Calculated properties

Ag2MgTe2 (space group Fdd2); r2SCAN with spin-orbit coupling; r²SCAN-calculated overall uniaxial share of spin polarisation at the valence band edge: 87 %; r2SCAN spin splitting at the conduction band minimum: 0.000 meV; linear-in-k spin-splitting parameter of the conduction band edge from r²SCAN: 0.14 eV Å; proportion of Rashba-type spin texture at the CB edge calculated with r²SCAN: 87 %; proportion of conduction band edge spin polarization along one axis, r2SCAN meta-GGA: 84 %; r2SCAN overall share of conduction-band-edge spins along a single axis: 84 %